Simulation summary

Q: What does r²SCAN+rVV10//rev-vdW-DF2 give for the reaction Rh(CH2CHCH2)3* → Rh(CH2CHCH2)2(CH2CHCH)* + H* on Rh(111) (remark: this method puts whole depositions too far uphill; the slab's lower magnetic state isn't used)?
A: The reaction energy with each species adsorbed separately is -2.00 eV.